Computed values

At the PBE level, YAlGe in Cmcm (remark: doubtful: it includes the strain energy of another functional's geometry) shows a formation energy per atom of -0.65 eV per atom.
At the r²SCAN+rVV10 level, a two-dimensional structure of alpha-SnS (layer number N = 1) shows a formation energy per atom of -0.44 eV per atom.
According to LDA, Mo1 Si4 Ti1 in F222 has a formation energy per atom of -0.60 eV per atom.
According to PBE, As1 Nb1 P1 Ta1 in Imm2 has a formation energy per atom of -0.80 eV per atom.
According to PET-OMAD-S (machine-learned potential), a two-dimensional structure of Hf1 Nb1 S4 in P2/m (layer number N = 1) (remark: doubtful: it includes the strain energy of another functional's geometry) has a formation energy per atom of -1.29 eV per atom.
According to PBEsol, a two-dimensional structure of Bi1 Sb1 Sn1 Te4 has a formation energy per atom of -0.16 eV per atom.
At the MACE-MPA-0 (machine-learned potential) level, Hf1 N4 Si2 in Pm shows a formation energy per atom of -1.11 eV per atom.
According to r²SCAN+D3(BJ), As1 Ca1 O6 Sb1 in P312 has a formation energy per atom of -2.09 eV per atom.
At the r²SCAN+rVV10 level, As1 Na3 Se3 in P2_13 (remark: doubtful: it includes the strain energy of another functional's geometry) shows a formation energy per atom of -0.95 eV per atom.
According to PBEsol, ordered PtGe0.5Si0.5 in P2_1/m has a formation energy per atom of -0.62 eV per atom.
According to PET-MAD-S 1.6 (machine-learned potential), ordered K1.5Na0.5Ga3 in I4mm has a formation energy per atom of -0.20 eV per atom.
At the PBE level, PbCd5Se2S3Te in Cm shows a formation energy per atom of -0.55 eV per atom.